When hexagonal ZrZnIn (P6₃/mmc) is calculated with DFT (r2SCAN), the 450 nm reflectance is 43 %, the 550 nm reflectance is 45 %, the 633 nm reflectance is 48 % and the 650 nm reflectance is 49 %.